Calculated properties

- F-43m aluminum phosphide (110)/Fm-3m barium telluride (100) heterojunction: r²SCAN+rVV10 with HSE06 band edges VBM of AlP relative to BaTe -0.40 eV, CBM of AlP relative to BaTe -0.18 eV
- aluminum (111)/TiAl-ended Ti3AlN (001): r²SCAN+rVV10 (remark: this method failed its lab check) work of separation W_sep 2.53 J m-2, adhesion energy W_ad (capped at twice the metal's surface energy) 2.06 J m-2, contact angle 0 °
- Pnma hafnium monosilicide (210) deposited on R-3c gallium oxide (01-12): r²SCAN+rVV10 minimum atom–atom distance between film and substrate 2.15 Å, potential step due to the interface dipole 0.36 eV
- Fddd Sc2Te3(001) on I4/mmm SnF4(001): r²SCAN+rVV10 with HSE06 band edges VBM of Sc2Te3 relative to SnF4 5.61 eV, CBM of Sc2Te3 relative to SnF4 0.39 eV